Calculated properties

With HSE06, we obtain for PbBiO2F (P21/m, monoclinic) (+1.5% [001] uniaxial strain, lateral dimensions fixed) a theoretical band gap of 3.27 eV.

With HSE12, we obtain for intermetallic ScAgSn (P63mc, hexagonal) a theoretical band gap of 0.00 eV.

Calculations on wurtzite beryllium monoxide (under an applied pressure of 2 GPa) with DD-r2SCANH yield a theoretical band gap of 11.61 eV. Measurements on BeO (P63mc) at ambient pressure find a band gap of 10.6 eV.

With r2SCAN0, we obtain for rubidium silver oxide (RbAgO2) (Pmmm, orthorhombic) (fixed KAgO2 cell) a theoretical band gap of 3.44 eV.

With r2SCAN+D3(BJ)-ATM, we obtain for calcium fluorotitanate (R-3, rhombohedral) a theoretical band gap of 5.40 eV.

With HISS, we obtain for Sn2Ge3C5Si2 (P1, triclinic) a theoretical band gap of 1.12 eV.

Calculations on ordered Ge0.875Si0.125 (R3m, rhombohedral) with r2SCANh+SOC yield a theoretical band gap of 0.92 eV.

Calculations on Ba4Hf3O10 (I4/mmm) (+1.5% shear strain between [100] and [001]) with DD-r2SCANH+SOC yield a theoretical band gap of 6.18 eV.